At the DFT (r2SCAN) level, monoclinic ScTa3N6 (P2_1/c) shows a calculated E_gap of 0.00 eV.

At the hybrid DFT (HSE06) level, monoclinic PbCdO2(OH)2 (P2_1/c) shows a calculated E_gap of 1.54 eV.